Simulation summary

(0 1 0) C1 N1 Ta4 surface (space group C2/m), 9.3 Å thin film by r2SCAN+D3(BJ) => electronic density of states near the Fermi level (within about 0.2 eV) 0.548 states/eV per atom
La2 P2 Pd5 (space group P4/mmm), neutral C in an interstitial position (C_i), relative to the pure elements, supercell of 36 atoms by PET-OMAD-S (machine-learned potential) => formation energy E_f 1.46 eV
Al5 Cu1 Ru4, (110)-oriented slab, ~9 Å thick ({310} of the parent cubic lattice), outermost Ru replaced by Pt by BEEF-vdW => electronic density of states near the Fermi level (within about 0.2 eV) 0.442 states/eV per atom
Br3 Cl1 Mg1 Rb2 (space group Immm) by r2SCAN+D3(BJ) => E_form -2.14 eV per atom
(10-10) Al3 Cr1 La2 surface (space group P63/mmc), 9.9 Å thin film by hybrid DFT (HSE06) => computed band-gap energy 0.00 eV
Hf1 S2 Se2 Ta1 (space group P3m1), neutral Se antisite on the S site (Se_S) (next to 3 Ta), relative to the pure elements, supercell of 24 atoms by rVV10 => formation energy E_f 0.54 eV
Ag1 Ti1 Zn6 (space group P4/mmm), substitutional Sc impurity at the Ti site (Sc_Ti), 1 of 4 replaced by DFT (r2SCAN) => electronic density of states near the Fermi level (within about 0.4 eV) 0.338 states/eV per atom
Co5 Cu2 (space group C2/m) by BLYP => electronic density of states near the Fermi level (within about 0.4 eV) 0.981 states/eV per atom, spin polarisation near the Fermi level -60.85 %, maximum local spin moment 1.530 μ_B